crystal, symmetry, functional, result
Sc2Pd5Au5, C2/m, r²SCAN, mean atoms-in-molecules (AIM) charge on Sc 1.71 e; mean atoms-in-molecules (AIM) charge on Pd -0.30 e; mean atoms-in-molecules (AIM) charge on Au -0.38 e
Hf2IrZn, P4/mmm, r²SCAN, mean atoms-in-molecules (AIM) charge on Hf 1.50 e; mean atoms-in-molecules (AIM) charge on Ir -1.99 e; mean atoms-in-molecules (AIM) charge on Zn -1.00 e
BaAl2Te4, I422, r2SCAN+rVV10, mean atoms-in-molecules (AIM) charge on Ba 1.46 e; mean atoms-in-molecules (AIM) charge on Al 2.00 e; mean atoms-in-molecules (AIM) charge on Te -1.36 e
Ca3GaSn3, C2/m, r²SCAN, mean atoms-in-molecules (AIM) charge on Ca 1.35 e; mean atoms-in-molecules (AIM) charge on Ga -0.50 e; mean atoms-in-molecules (AIM) charge on Sn -1.19 e
RaAm(CO3)2F, R-3m, r²SCAN, mean atoms-in-molecules (AIM) charge on Ra 1.75 e; mean atoms-in-molecules (AIM) charge on Am 2.25 e; mean atoms-in-molecules (AIM) charge on C 2.36 e; mean atoms-in-molecules (AIM) charge on O -1.31 e; mean atoms-in-molecules (AIM) charge on F -0.83 e
ErIr3B2, P6/mmm, r²SCAN, mean atoms-in-molecules (AIM) charge on Er 1.75 e; mean atoms-in-molecules (AIM) charge on Ir -0.62 e; mean atoms-in-molecules (AIM) charge on B 0.05 e
Fe2SnSb2, C2/c, r²SCAN, mean atoms-in-molecules (AIM) charge on Fe 0.10 e; mean atoms-in-molecules (AIM) charge on Sn 0.17 e; mean atoms-in-molecules (AIM) charge on Sb -0.19 e
SrCa14Mg, P4/mmm, r²SCAN, mean atoms-in-molecules (AIM) charge on Sr 0.66 e; mean atoms-in-molecules (AIM) charge on Ca 0.09 e; mean atoms-in-molecules (AIM) charge on Mg -1.88 e
ZrGeTeSe3, Cmc21, r2SCAN+rVV10, mean atoms-in-molecules (AIM) charge on Zr 1.87 e; mean atoms-in-molecules (AIM) charge on Ge 0.36 e; mean atoms-in-molecules (AIM) charge on Te -0.39 e; mean atoms-in-molecules (AIM) charge on Se -0.61 e
Sn2SbTe, I41/amd, r2SCAN+rVV10, mean atoms-in-molecules (AIM) charge on Sn 0.52 e; mean atoms-in-molecules (AIM) charge on Sb -0.42 e; mean atoms-in-molecules (AIM) charge on Te -0.62 e
C6H9BrN4O, P-1, r2SCAN+rVV10, mean atoms-in-molecules (AIM) charge on C 0.32 e; mean atoms-in-molecules (AIM) charge on H 0.38 e; mean atoms-in-molecules (AIM) charge on O -1.24 e; mean atoms-in-molecules (AIM) charge on N -0.85 e; mean atoms-in-molecules (AIM) charge on Br -0.74 e
C8H7NdO9, P-1, r2SCAN+rVV10, mean atoms-in-molecules (AIM) charge on Nd 2.38 e; mean atoms-in-molecules (AIM) charge on H 0.33 e; mean atoms-in-molecules (AIM) charge on C 0.86 e; mean atoms-in-molecules (AIM) charge on O -1.28 e
V4O3F5, Cm, r2SCAN+U, mean atoms-in-molecules (AIM) charge on V 1.90 e; mean atoms-in-molecules (AIM) charge on O -1.22 e; mean atoms-in-molecules (AIM) charge on F -0.79 e
Ba2Sr(PO4)2, R-3m, r²SCAN, mean atoms-in-molecules (AIM) charge on Ba 1.64 e; mean atoms-in-molecules (AIM) charge on Sr 1.70 e; mean atoms-in-molecules (AIM) charge on P 3.85 e; mean atoms-in-molecules (AIM) charge on O -1.59 e
Au3Zn13, Amm2, r²SCAN, mean atoms-in-molecules (AIM) charge on Au -0.81 e; mean atoms-in-molecules (AIM) charge on Zn 0.19 e
Na4CaP6O18, C2/c, r²SCAN, mean atoms-in-molecules (AIM) charge on Na 0.91 e; mean atoms-in-molecules (AIM) charge on Ca 1.69 e; mean atoms-in-molecules (AIM) charge on P 3.86 e; mean atoms-in-molecules (AIM) charge on O -1.58 e